Cr3B7O13I boracite, at 300 K
functional: r2SCAN+U
cubic anharmonic force as a percentage of the harmonic force at classical thermal displacements: 10
four-phonon percentage of the total scattering rate of heat-carrying phonons: 6
coherences' conductivity κC as a percentage of total lattice thermal conductivity: 18

orthorhombic AgMgF3 in Pnma
functional: DFT (r2SCAN)
highest phonon frequency ω_max: 565 cm⁻¹
maximum longitudinal phonon frequency at the Gamma point: 565 cm⁻¹
mean phonon frequency: 248 cm⁻¹
Debye temperature θD from the average phonon frequency: 476 K
largest phonon DOS gap: 0 cm⁻¹
ZPE: 46.1 meV atom⁻¹